Compound & Symmetry & Case & Method & Remark & Result & measured \\
\hline
NbW3Al2N6 & P1 & neutral N vacancy (site 4 of 4), 36-atom cell & DFT-r2SCAN & - & mean density of states in a window of roughly ±0.4 eV centred on E_F 0.277 states/eV per atom & - \\
Co & No. 191 & (0001)-oriented surface, 11.2 Å film & optPBE-vdW & - & magnetic moment 1.67 Bohr magnetons per atom & - \\
Cu2GaAlSe4 & I-42m & Sn substituting for Al, 1 in 5 & DFT-HSE06 & doubtful & theoretical maximum bandgap in the neighbourhood of the Fermi energy 0.396 eV & undoped CuAl0.5Ga0.5Se2 (alloy): band gap 2.21 eV (single crystal, 10 K, from A exciton series, wavelength-modulated reflectivity) \\
ZrWGe & No. 62 & (100)-oriented surface, 14.0 Å film & vdW-DF3-opt1 & - & mean density of states in a window of roughly ±0.2 eV centred on E_F 0.570 states/eV per atom & - \\
zinc-blende CdSe & F-43m & (110) surface, 4.3 Å film & PBE0@PBE & - & theoretical E_g^dir 3.436 eV & bulk CdSe (zincblende, F-43m): band gap 1.7 eV (300 K) \\
MgMnGe & No. 129 & (100)-oriented surface, 3.8 Å film & DFT-PBEsol & - & mean nearest-neighbour distance 2.502 Å; film thickness measured between the outermost atomic centers 2.202 Å; smallest interatomic separation 2.401 Å & - \\
Ir2Rh & I41/amd & (001) surface, 5.7 Å film & DFT-PBEsol & - & mean density of states in a window of roughly ±0.2 eV centred on E_F 1.393 states/eV per atom & - \\
LaZn3Ge & Fmm2 & - & DFT-r2SCAN & - & cell volume per atom 19.3 Å3/atom & - \\
BeZnSe2 & - & film, in (010) orientation,, about 8 Å thick ({110} on the underlying cubic axes) & DFT-r2SCAN & - & ionisation energy 5.88 eV & - \\
LaRh2Si2N & No. 139 & (100)-oriented surface, 4.0 Å film & PET-OMat-S (machine-learned potential) & - & specific surface energy 1.49 J m⁻² & - \\
LaCu2GaSn & No. 129 & neutral Ga-on-Sn antisite defect, 30-atom cell, from the pure elements & DFT-r2SCAN & - & E_f 0.08 eV & - \\
SrMgIrO6 & P312 & (11-20) surface, 10.4 Å film & rMS-RPBEl & - & ionisation energy 4.93 eV & - \\
Sc2Mn2CSi2 & I4/mmm & (100) surface, 5.7 Å film & DFT-r2SCAN & - & specific surface energy 1.60 J m⁻² & - \\
Ca2NBr & No. 166 & (11-20)-oriented surface, 3.7 Å film & HSE06@PBE & - & ionisation energy 3.68 eV & - \\
Zn4S3Se & No. 160 & Hg atom occupying a Zn lattice site (site 3 of 4), 1 in 16 & DFT-PBEsol & - & energy of substitution 1.36 eV & - \\
Cu2ZnGaTe4 & No. 121 & Fe atom occupying a Zn lattice site, 1 in 4 & DFT-PBEsol & - & mean density of states in a window of roughly ±0.4 eV centred on E_F 0.446 states/eV per atom; spin polarization P close to the Fermi level -0.39 %; net spin magnetisation per cell 2.764 μ_B; maximum local spin moment 2.817 μ_B & - \\
Sc4AsTe4 & C2/m & (010) surface, 8.0 Å film & DFT-r2SCAN & - & mean density of states in a window of roughly ±0.2 eV centred on E_F 0.503 states/eV per atom & - \\
LiNaPb2Br5Cl & P1 & - & DFT-HSE06 & - & mass density 4.659 g cm⁻³; mean nearest-neighbour distance 2.797 Å; cell parameter a 7.396 Å; lattice parameter b 7.418 Å; lattice parameter c 7.777 Å; average distance between Cl and its 4 nearest neighbours 2.830 Å & - \\
In2GaTe2Se & Imm2 & (100) surface, 4.2 Å film & DFT-PBEsol & - & specific surface energy 0.33 J m⁻² & - \\
Ti4Pd & I4/mmm & Nb substituting for Ti (next to 1 Pd and 13 Ti), 1 in 20 & r2SCAN+SOC & - & mean density of states in a window of roughly ±0.4 eV centred on E_F 1.123 states/eV per atom & - \\
Cs5CuBi2 & No. 166 & (10-10)-oriented surface, 9.3 Å film & DFT-r2SCAN & - & specific surface energy 0.28 J m⁻² & - \\
K2BeO2 & No. 14 & N atom occupying an O lattice site (next to 1 Be), 1 in 16 & DFT-r2SCAN & - & net spin magnetisation per cell 1 μ_B; maximum local spin moment 0.497 μ_B & - \\
Ta2W3MoN6 & P3m1 & neutral N vacancy (next to 4 W), 48-atom cell, from the pure elements & DFT-HSE06 & doubtful: it includes the strain energy of another functional's geometry & E_f 0.43 eV & - \\
Mn2Pd4InSn & No. 166 & neutral Sn-on-Mn antisite defect, 32-atom cell & DFT-r2SCAN & - & mean density of states in a window of roughly ±0.4 eV centred on E_F 0.362 states/eV per atom; spin polarization P close to the Fermi level -18.94 %; net spin magnetisation per cell 30.06 μ_B; maximum local spin moment 4.125 μ_B & - \\